DFT results

compound & case & functional & remark & W 4f7/2 core-level binding energy relative to E$_F$ (calibrated against one experimental peak) [eV] & W 4f7/2 core-level shift with respect to the substrate line [eV] \\
\hline
clean W(110) & surface W atom (bonded to 10 W, and to Ti and I of the adsorbate; level with the adsorbate-free surface's top heavy atom; one of 4 alike) beside reacted TiI4 (split into I3Ti (on W) and I (on W)), adsorbate coverage of 0.88 per nm² & RPBE ΔSCF on r2SCAN+rVV10 geometries & its lab check passed, but had no case like this; other products may be lower & 31.12 & -0.27 \\